DFT results

(11-22) Ga2O3 surface (space group No. 194); DFT-r2SCAN; specific surface energy: 1.43 J/m2